DFT results

* Sn3Lu5O (Fmmm), neutral oxygen-site vacancy, 36-atom cell: r²SCAN+rVV10 DOS within ~0.4 eV of E_F 0.558 states/eV per atom